DFT results

- CGeSi14 (P3m1), neutral point defect V_Si (site 6 of 14), calculated in a cell of 48 atoms: GGA-PBEsol largest atomic shift in the host crystal 0.338 Å
- ordered Sn0.5Si4.5C (Cm), neutral point defect H_i, calculated in a cell of 36 atoms: GGA-PBEsol largest atomic shift in the host crystal 0.909 Å